HSE06 predicts that a 2D sheet of CuSe (lattice fixed to that of FeSe) (remark: doubtful: this k-mesh is coarse for a metal) has a work function of 5.97 eV.
PBEsol predicts that a 2D sheet of TiHfSe2Te2 (remark: doubtful) has a work function of 4.96 eV.
PBEsol gives a 2D sheet of TiHfS2Se2 (ε_biax = +0.5% in plane) a work function of 5.52 eV.
rSCAN predicts that a 2D sheet of C (uniaxial strain εyy = -0.5%, y in-plane and ⊥ shortest lattice vector) has a work function of 4.31 eV.
RPBE gives a sheet of HfSnSe4 (on the lattice of HfSnS4) a work function of 5.64 eV.
PBE gives a 2D sheet of TiZrSe2Te2 (ε_biax = +1.5% in plane) (remark: doubtful) a work function of 4.95 eV.
HSE06 predicts that a 2D sheet of Pd5CoBr2 (remark: doubtful: this k-mesh is coarse for a metal) has a work function of 5.44 eV.
PBEsol gives a 2D sheet of TaS2 a work function of 5.07 eV.
PBEsol gives a 2D sheet of ReMoWS6 (uniaxial strain εyy = +2.4%, y in-plane and ⊥ shortest lattice vector) a work function of 4.32 eV.
MS2 predicts that a sheet of ReSSe (remark: doubtful) has a work function of 4.22 eV.
PBE gives a 2D sheet of Ga2Se2Te (lattice fixed to that of Sb2Se2Te) (remark: doubtful) a work function of 5.43 eV.
PBEsol predicts that a 2D sheet of HfWS4 (lattice fixed to that of WMoS4) has a work function of 5.89 eV.
PBEsol gives a 2D sheet of Nb2SnTe6 a work function of 4.73 eV.
WC gives a 2D sheet of MoTiSe3Te (lattice fixed to that of WMoSe3Te) (remark: doubtful) a work function of 5.44 eV.
PBEsol predicts that a 2D sheet of GeSSe (remark: doubtful) has a work function of 5.90 eV.
r2SCAN+rVV10 predicts that a 2D sheet of MoNbS3Se (uniaxial Δa/a0 = +1.5%, with a the shortest lattice vector) (remark: doubtful) has a work function of 6.15 eV.
HSE06 predicts that a sheet of Fe2AsI (+0.5% uniaxial strain in its plane, at right angles to a shortest lattice vector) (remark: doubtful: this k-mesh is coarse for a metal) has a work function of 5.35 eV.
MS2 predicts that a 2D sheet of Sn2SeTe (lattice fixed to that of Ge2SeTe) (remark: doubtful: the cells may differ in a second way, such as a distortion that only some of them made, so their differences needn't come from the stated change) has a work function of 3.58 eV.
PBEsol gives a sheet of ReMoSe4 a work function of 4.33 eV.
LDA predicts that a 2D sheet of Cd2Sn2P2IBr (lattice fixed to that of Sn2Ge2P2IBr) (remark: doubtful) has a work function of 5.00 eV.
PBEsol predicts that a 2D sheet of Sn2TaHfS8 (ε_biax = -0.75% in plane) has a work function of 5.67 eV.
PBEsol predicts that a 2D sheet of ReSeTe has a work function of 4.10 eV.
PBE gives a 2D sheet of GaSb (remark: doubtful) a work function of 4.98 eV.
rSCAN predicts that a sheet of NbSe2 (-1.2% uniaxial strain in its plane, at right angles to a shortest lattice vector) has a work function of 5.69 eV.
PBEsol predicts that a 2D sheet of Sn2Ti2TeS3Se4 (remark: doubtful) has a work function of 5.80 eV.
PBE+D3 gives a sheet of In2STe2 (remark: doubtful) a work function of 5.67 eV.
r2SCAN gives a 2D sheet of SnMo3Se8 (remark: doubtful) a work function of 5.41 eV.
PBEsol gives a 2D sheet of VOBr a work function of 4.93 eV.
LDA gives a 2D sheet of Cd2Sn2S3Te (lattice fixed to that of Sn2Ge2S3Te) (remark: doubtful) a work function of 4.68 eV.
RPBE predicts that a 2D sheet of GaCuAsCl (lattice fixed to that of CuScAsCl) (remark: doubtful) has a work function of 4.29 eV.
PBEsol gives a 2D sheet of VTiO4 a work function of 6.29 eV.
LDA predicts that a 2D sheet of FeNiPBr (uniaxial strain εyy = +1.6%, y in-plane and ⊥ shortest lattice vector) (remark: doubtful) has a work function of 4.86 eV.